DFT results

r2SCAN meta-GGA run on Mn2Fe5AuN7 [R3m, no. 160] finished: cell volume per atom = 11.3 Å³/atom
r²SCAN+rVV10 run on La2TeS2 [I-42d, no. 122] finished: cell volume per atom = 27.9 Å³/atom